DFT results

## adsorbate-free Cu(111), surface Cu atom (bonded to 9 Cu, and to C of the adsorbate; 0.1 Å above the adsorbate-free surface's top heavy atom; one of 6 alike) beside the adsorbed product of the step AlMe2* → AlMe* + Me* (earlier: AlMe3 monomer dissociates at its bond to Me), adsorbate coverage of 1.14 per nm²
r2SCAN ΔSCF on r2SCAN+rVV10 geometries results
remark: its lab check passed, but had no case like this; the product may have lower forms
binding energy of the Cu 2p3/2 photoemission line (zero at the Fermi level, calibrated using one measured line): 932.60 eV
E_B(Cu 2p3/2) − E_B(substrate Cu 2p3/2): -0.20 eV
initial-state part of BE(Cu 2p3/2) − BE(substrate Cu 2p3/2): -0.23 eV
final-state relaxation term in BE(Cu 2p3/2) − BE(substrate Cu 2p3/2): 0.03 eV

## clean Cu2O(111) slab, surface Cu atom (bonded to O, and to Cl of the adsorbate; 0.6 Å below the adsorbate-free surface's top heavy atom) beside intact adsorbed SiMe3Cl, adsorbate coverage of 0.81 per nm²
r2SCAN ΔSCF on r2SCAN+rVV10 geometries results
remark: its lab check passed, but had no case like this; another termination may be more stable; the surface is metastable, as it has a lower form; includes a rearrangement of the slab; its calibration, in a metal, may not carry over; at best metastable, as a reacted form is lower; less sure for a transition metal in a compound
E_B(Cu 2p3/2) (adsorbate-free surface E_vac = 0, calibrated to one experimental line): 937.75 eV